DFT-r2SCAN run on monoclinic Y₄N₂BrCl₅ (space group Cm) finished: density = 3.806 g/cm³, mean distance to the nearest neighbour = 2.518 Å, lattice constant a = 15.79 Å, lattice constant b = 3.840 Å, lattice constant c = 10.64 Å, β of the conventional cell = 120.0 °
DFT-PBEsol run on ZnCd5Se3S3 (space group Pm) finished: density = 5.222 g/cm³, mean distance to the nearest neighbour = 2.488 Å, lattice constant a = 7.213 Å, lattice constant b = 4.156 Å, lattice constant c = 10.19 Å, β of the conventional cell = 90.05 °
DFT-r2SCAN run on monoclinic MnCr₂TiO₈ (space group Cm) finished: density = 4.185 g/cm³, mean distance to the nearest neighbour = 1.816 Å, lattice constant a = 11.89 Å, lattice constant b = 3.746 Å, lattice constant c = 6.234 Å, β of the conventional cell = 107.0 °
DFT-PBEsol run on CdSnO3 (space group R3c) finished: density = 7.421 g/cm³, mean distance to the nearest neighbour = 2.088 Å, lattice constant a = 5.545 Å, lattice constant c = 14.07 Å, mean distance from Cd to its 3 nearest neighbours = 2.208 Å [experiment: CdSnO3 (perovskite type, Pnma): density 7.615 g/cm³ (X-ray cell volume)]
rev-vdW-DF2 run on monoclinic In₃TeF₇ (space group Cm) finished: density = 4.021 g/cm³, mean distance to the nearest neighbour = 2.213 Å, mean distance from Te to its 3 nearest neighbours = 2.801 Å
DFT-r2SCAN run on Ba2CuAg3O4 (space group C2/m) finished: density = 6.684 g/cm³, mean distance to the nearest neighbour = 2.097 Å, lattice constant a = 11.91 Å, lattice constant b = 5.928 Å, lattice constant c = 5.734 Å, β of the conventional cell = 117.1 °
DFT-r2SCAN run on orthorhombic Ga₄AgCuVZr (space group Pmm2) finished: density = 7.741 g/cm³, mean distance to the nearest neighbour = 2.691 Å, mean distance from Cu to its 12 nearest neighbours = 2.759 Å, mean distance from Ag to its 12 nearest neighbours = 2.759 Å
DFT-r2SCAN run on Mg6Y6PdPtAg2Al2 (space group P-6) finished: density = 5.036 g/cm³, mean distance to the nearest neighbour = 2.859 Å, lattice constant a = 7.888 Å, lattice constant c = 7.652 Å, mean distance from Pt to its 9 nearest neighbours = 2.956 Å, mean distance from Pd to its 9 nearest neighbours = 2.976 Å